Computed values

C4H8Br2CdO4Pb2 (#2) by r²SCAN + SOC → valence spin splitting 0.00 meV, valence spin splitting coefficient α 0.00 eV Å, conduction spin splitting 0.00 meV, conduction spin splitting coefficient α 0.00 eV Å
C20H28MgNa2O26 (#12) by r²SCAN + SOC → valence spin splitting 0.00 meV, valence spin splitting coefficient α 0.00 eV Å, conduction spin splitting 0.00 meV, conduction spin splitting coefficient α 0.00 eV Å
CaIn2I4 (#12) by r²SCAN + SOC → valence spin splitting 0.00 meV, valence spin splitting coefficient α 0.00 eV Å, conduction spin splitting 0.00 meV, conduction spin splitting coefficient α 0.00 eV Å
Hg2(HF2)F3 (Cmcm) by r²SCAN + SOC → valence spin splitting 0.00 meV, valence spin splitting coefficient α 0.00 eV Å, conduction spin splitting 0.00 meV, conduction spin splitting coefficient α 0.00 eV Å